First-principles data

Ge1 Nb1 Ru3 Si2 Ta2 [Amm2] was studied in DFT-PBEsol (remark: doubtful: the cell and its end members may not have kept one structure), where its formation energy referenced to the P-62m phases of Ta3Ru3GeSi2 and Nb3Ru3GeSi2 equals -1.278 meV atom⁻¹.